First-principles data

In2Ga8Al (P4/mmm) by DFT (r2SCAN) -> ⟨V_Bader⟩(In) 23.9 Å^3, ⟨V_Bader⟩(Ga) 20.4 Å^3, ⟨V_Bader⟩(Al) 12.4 Å^3
La4Sb2AsSe (P2/m) by r²SCAN+rVV10 -> ΔEf -1.80 eV per atom
C3H11ClNOP (P-1) by r²SCAN+rVV10 -> mean Bader charge on carbon atoms -0.65 e, mean Bader charge on hydrogen atoms 0.20 e, mean Bader charge on phosphorus atoms 3.22 e, mean Bader charge on oxygen atoms -1.53 e, mean Bader charge on nitrogen atoms -1.18 e, mean Bader charge on chlorine atoms -0.78 e
CaMgPd2 (P4/mmm) by DFT (r2SCAN) -> N_3d(EF) of Ca in states/(eV·Ca atom) 0.39, N_4d(EF) of Pd in states/(eV·Pd atom) 0.15